First-principles data

Formula; Space group; Functional; Result; expt.
B1 Te1 Zr2; R-3m; r2SCAN; "theoretical density 6.800 g/cm^3; average nearest-neighbor distance ⟨d_NN⟩ 2.590 angstrom; cell parameter a 3.668 angstrom; length of lattice vector c 20.18 angstrom; avg. NN distance at the Zr site (3 neighbors) 2.455 angstrom"; -
La₂Se₃ (lanthanum(III) selenide); R-3c; r2SCAN; "theoretical density 5.075 g/cm^3; average nearest-neighbor distance ⟨d_NN⟩ 2.985 angstrom; cell parameter a 7.641 angstrom; length of lattice vector c 19.98 angstrom; avg. NN distance at the Se site (4 neighbors) 3.022 angstrom"; La2Se3 (I-43d): density 6.32 g/cm³